Computed values

LDA+SOC predicts that 1T-palladium ditelluride ([1-100]–[0001] shear strain: +2.25%) has a D(E) averaged from about 0.2 eV below to about 0.2 eV above E_F of 0.495 states/eV per atom. SCAN predicts that WHfSe2Te2 (P-6m2) has a D(E) averaged from about 0.2 eV below to about 0.2 eV above E_F of 0.300 states/eV per atom. DFT-r2SCAN gives ordered CdSe0.2Te0.8 (Imm2) a m_h* (harmonic average over directions) of 0.222 m_e. LDA (VWN) predicts that the Fe-Pt-Ni compound FePt2Ni9 (P4/mmm) has a D(E) averaged from about 0.4 eV below to about 0.4 eV above E_F of 1.308 states/eV per atom, an electron spin polarization in an energy window around E_F of -46.66 % and a highest spin moment of any atom of 2.774 μB. DFT (LDA) predicts that zinc blende aluminum monophosphide (F-43m) ([110]–[001] shear strain: +2.25%) has a mean nearest-neighbor separation of 2.344 angstrom, a shortest P nearest-neighbour distance of 2.344 angstrom and a longest P bond length in the first coordination shell of 2.363 angstrom. DFT-PBE predicts that the Ni-Ga-Bi compound Ni6GaBi (Pmm2) has a cell parameter a of 4.229 angstrom, a b of 5.366 angstrom, a unit cell dimension c of 4.507 angstrom, a mass density of 10.24 g/cm^3 and a mean nearest-neighbor separation of 2.535 angstrom. DFT-PBE predicts that B2 NiZn has a D(E) averaged from about 0.2 eV below to about 0.2 eV above E_F of 0.604 states/eV per atom and a ⟨v_F⟩ of 4.699 10⁵ m/s. SevenNet-0 (machine-learned potential) gives Ta4N (Pm-3m) a modulus of rigidity (Hill average) of 36.87 GPa, a Hill Young's modulus E_H of 104.1 GPa, an elastic constant C11 of 334.9 GPa, an elastic constant C12 of 126.2 GPa and an elastic constant C44 of 15.10 GPa. DFT-PBE predicts that a sheet of zirconium tin sulfide (ZrSnS4) has an E_vac − E_CBM of 6.27 eV. DFT-r2SCAN gives the Ti-Nb-Co compound Ti2NbCo9 (Cmmm) (under uniaxial strain of +3.6% in the [100] direction) a D(E) averaged from about 0.4 eV below to about 0.4 eV above E_F of 1.114 states/eV per atom, a strain energy E_s of 14.05 meV/atom and a stress along the uniaxial loading direction (positive for tension) of 11.02 GPa. DFT-PBE predicts that potassium tantalum niobium oxide (K2TaNbO6) (R3m) (under 6 GPa pressure) has an effective mass of electrons of 0.46 m_e. PBE+D3(BJ) gives B2AsSb (R3m) a mean atomic volume of 15.7 Å³ per atom.